First-principles data

Q: What does LAK ΔSCF on r2SCAN geometries give for an O atom (neighbours Ga at 1.87 Å (which has 4 O), Zn at 1.96 Å (4 O), Zn at 2.04 Å (5 O), Zn at 2.08 Å (4 O)) in a-InGaZnO (In:Ga:Zn = 5:1:3) (defect-free, quenched sample 5) (remark: not checked against measurements; a learned potential made the glass)?
A: The core-electron binding energy shift ΔCEBE of O 1s from the O mean in the defect-free film is 0.70 eV.

Task: estimate the PBEsol ΔSCF on HSE06 geometries result for an O atom (bonded to 2 Si at 1.61 to 1.63 Å with an angle of 171°; 2.7 Å from the defect's centre; 1.4 Å into the amorphous SiO2 from the interface at the C face (000-1) of 4H-SiC) at a C dangling bond (backed by three Si) with added F (charge 0; 0.2 Å into the 4H-SiC from the interface at the C face (000-1) of 4H-SiC) in a stack of nitrided SiO$_{2}$/4H-SiC (polar faces) (remark: atoms' shifts narrowly missed their lab check; one small model of the interface).
Answer: defect-induced shift in the O 1s binding energy of the same atom -0.18 eV, initial-state contribution to the O 1s core-level shift relative to the same atom without the defect -0.22 eV and final-state relaxation contribution to the O 1s BE shift vs. the same atom with no defect 0.04 eV

Q: What does PBEsol ΔSCF on r2SCAN geometries give for the Ga$_{\mathrm{i}}$–S$_{\mathrm{O}}$ pair in β-Ga$_{2}$O$_{3}$ (charge +3, on the Ga site with 4 O at 1.84 to 1.87 Å and the O site with 3 Ga at 1.84 to 1.94 Å, atom: O with 4 Ga at 1.90 to 2.15 Å, 1.9 Å from the defect) (remark: such values missed their lab check)?
A: The oxygen 1s core-electron binding energy minus its value at the same site in the defect-free lattice is 1.75 eV and the O 1s XPS chemical shift vs. the mean of all oxygen sites in the defect-free crystal is 1.53 eV.

Task: estimate the HSE06 ΔSCF on r2SCAN geometries result for an O atom (neighbours Ga at 1.89 Å (which has 5 O), Ga at 1.91 Å (5 O), Zn at 2.09 Å (4 O), Zn at 2.32 Å (5 O); 3.71 Å from the defect) at an O vacancy (charge +2; the missing O was bonded to 1 Ga and 3 Zn; nearest metals Ga at 2.1 Å, Zn at 2.7 Å, Zn at 2.8 Å, Zn at 2.9 Å and Ga at 3.2 Å) in amorphous Ga-Zn-O with Ga:Zn = 1:1 (remark: not checked against measurements; a learned potential made the glass; includes a lasting rearrangement of the glass; without the cell's charged background, about 0.2 eV higher per unit of positive charge).
Answer: core-electron binding energy shift ΔCEBE of O 1s from the O mean in the defect-free film 0.00 eV